{"compound": "orthorhombic CuPuS5Sr2", "space_group": "#36", "method": "r²SCAN", "volume [Å³ per atom]": 23.5}
{"compound": "Zr2AgGe2", "space_group": "P4/mbm", "method": "r²SCAN", "volume [Å³ per atom]": 18.6}
{"compound": "LiSr3MoO6", "space_group": "C2/c", "method": "r2SCAN+U", "volume [Å³ per atom]": 13.8}
{"compound": "hexagonal SSc2Se", "space_group": "#194", "method": "r²SCAN", "volume [Å³ per atom]": 18.9}
{"compound": "triclinic Ag2BaCl8Pu", "space_group": "#2", "method": "r2SCAN+rVV10", "volume [Å³ per atom]": 27.6}
{"compound": "tetragonal Mo2O5", "space_group": "#82", "method": "r2SCAN+U", "volume [Å³ per atom]": 13.5}
{"compound": "orthorhombic HgSeSn", "space_group": "#63", "method": "r2SCAN+rVV10", "volume [Å³ per atom]": 27.3}
{"compound": "CaPtP", "space_group": "I41md", "method": "r²SCAN", "volume [Å³ per atom]": 19.7}